DFT results

r²SCAN+rVV10//rev-vdW-DF2 run on reaction Ni(tmeda)(C2H5)Cl* → Ni(tmeda)(C2H4)Cl* + H* on Al-terminated NiAl(100), tmeda: tetramethylethylenediamine (remark: this method puts whole depositions too far uphill; a bond is so stretched that an adsorbate may be little more than its pieces; a pose with a barely broken bond is lower) finished: energy change of the surface reaction, each species adsorbed on its own = -1.16 eV
optB88-vdW//rev-vdW-DF2 run on cleavage of AlCl₄* into AlCl₃* + Cl* on a D0₂₃ ZrAl₃(110) slab terminated by Al (remark: this method puts whole depositions too far uphill) finished: energy change of the surface reaction, each species adsorbed on its own = -0.43 eV